Calculated properties

## MgSc3Ir2 [P4/mmm, tetragonal]
PBEsol results
average volume per atom: 19 Å³ per atom

## Sn2PtS6 [C2/m]
r2SCAN+D3(BJ) results
average volume per atom: 22 Å³ per atom